Calculated properties

Crystal  Symmetry  Case  Functional  Remark  Hole eff. mass (directional harmonic avg.) [m₀]
Mg2Zn2TeS3  Cm  -  r²SCAN  doubtful  0.453
Ca2ScO3F  P4/nmm  -  WC  -  1.601
ordered Mg₀.₈Zn₀.₂S₀.₈Se₀.₂  P1  -  N12  -  0.674
CuAgAl₂S₂Te₂  C2  P1 chemical order, 50% hetero-pairs  OFR2  doubtful  0.593